DFT results

cubic AlIrHfMg [F-43m, no. 216] was studied in DFT-HSE06, where its calculated smallest direct gap equals 1.987 eV, its hole mass (harmonic mean over directions) equals 0.569 m_e, its shear modulus (Hill average) equals 75.26 GPa, its Young's modulus (Hill average) equals 195.4 GPa, its elastic constant C11 equals 211.8 GPa and its elastic constant C12 equals 136.0 GPa.
trigonal In2NP [P3m1, no. 156] (pressure: 1.5 GPa) was studied in PBE0, where its calculated smallest direct gap equals 0.421 eV.
trigonal ordered K0.5Li0.5BeSb [P-3m1, no. 164] was studied in DFT-PBEsol, where its calculated smallest direct gap equals 1.111 eV.
orthorhombic CdBeSeTe [Pmm2, no. 25] (biaxial ε_∥ = +1.5%, (100) plane) was studied in DFT-HSE06, where its calculated smallest direct gap equals 1.589 eV, its energy relative to the unstrained cell equals 3.893 meV/atom and its mean in-plane stress, positive in tension equals 1.637 GPa.
Within GLLB-SC, orthorhombic AsOF [Pna2_1, no. 33] (uniaxial [001] strain of +1%) is found to have a calculated smallest direct gap of 6.743 eV.
monoclinic ordered CdBr1.5Cl1.5 [C2, no. 5] (pressure: 1.5 GPa) was studied in DFT-HSE06, where its calculated smallest direct gap equals 3.743 eV.
Within LAK, rhombohedral ordered MgSe0.5Te0.5 [R-3m, no. 166] (uniaxial [1-100] strain of +1%) is found to have a calculated smallest direct gap of 1.855 eV.
monoclinic Bi2Te2Se [P2_1/m, no. 11] was studied in DFT-HSE06, where its calculated smallest direct gap equals 0.924 eV. Experiment gives Bi2Te2Se (R-3m) a band gap of 0.29 eV (maximum of Bi2Te3-Bi2Se3 solid solutions, near this composition).